Compound & Symmetry & Case & Functional & Remark & Formation energy [eV] \\
\hline
triclinic Pb2AuI7 & P-1 & neutral V(Pb) center, 30-site supercell, all Δμ = 0 relative to the elemental phases & HSE06 hybrid DFT & doubtful: it includes the strain energy of another functional's geometry & 2.96 \\
triclinic Pb2SnS2Se & P1 & neutral Sn(Se) center (next to 3 Pb and 3 Sn), 36-site supercell, all Δμ = 0 relative to the elemental phases & TM & doubtful: it includes the strain energy of another functional's geometry & 1.78 \\
Ti3Cu4In & P4/mmm & neutral In vacancy, 32-atom cell, from the pure elements & r²SCAN+D3(BJ)-ATM & - & 2.46 \\
tetragonal NaBa4CuC2O10 & I-42m & neutral V(Ba) center, 36-site supercell, all Δμ = 0 relative to the elemental phases & HSE06 hybrid DFT & - & 7.76 \\
TiSi2NbC4 & P3m1 & neutral Nb vacancy, 32-atom cell, from the pure elements & PET-MAD-S 1.6 (machine-learned potential) & doubtful & 4.93 \\
TaNb14Sb & P4/mmm & neutral Nb vacancy (site 1 of 5), 32-atom cell, from the pure elements & AM05 & doubtful: it includes the strain energy of another functional's geometry & 3.36 \\
trigonal Hf6CN & P-31c & neutral C(i) center, 32-site supercell, all Δμ = 0 relative to the elemental phases & DFT (PBEsol) & - & -1.64 \\
orthorhombic SrGa2B2O7 & Cmcm & neutral V(O) center (site 1 of 4), 48-site supercell, all Δμ = 0 relative to the elemental phases & SevenNet-l3i5 (machine-learned potential) & - & 5.19 \\